Computed values

* unsupported 5-cation-layer (111) slab cleaved from ferroelectric o-ZrO<sub>2</sub> (Pca21), polar axis along c, under +3% biaxial strain, clean surfaces: r²SCAN+rVV10 (remark: this method missed its lab check) Δd_1,2/d<sub>bulk</sub> (cation layers counted from the positive-polarization face) -2.2 %, Δd_2,3/d<sub>bulk</sub> (cation layers counted from the positive-polarization face) -0.3 %, Δd_3,4/d<sub>bulk</sub> (cation layers counted from the positive-polarization face) -1.0 %, Δd_4,5/d<sub>bulk</sub> (cation layers counted from the positive-polarization face) -2.1 %
* free-standing (-111) slab of monoclinic (P21/c) HfO<sub>2</sub> with 5 cation layers, NH substituted for O on both faces, 4 per face per 44 Å² cell: r²SCAN+rVV10 (remark: not checked against measurements) relative change in interlayer spacing from the bulk value for cation layers 1 and 2 (layer 1 at the surface, mean of the two faces) -0.5 %, relative change in interlayer spacing from the bulk value for cation layers 2 and 3 (layer 1 at the surface, mean of the two faces) 0.4 %